Simulation summary

At the HSE06 hybrid DFT level, carbon on the oxygen site near the interface of a-Al$_{2}$O$_{3}$ on a-InGaZnO$_{4}$ (a-InGaZnO$_{4}$ side of interface 2, d = 6.3 Å) (remark: one site in one model; shallow levels aren't counted; includes a wider rearrangement of the stack; a lower state of another sort isn't counted) shows a stable charge across the gap of amorphous InGaZnO4 of 6 e.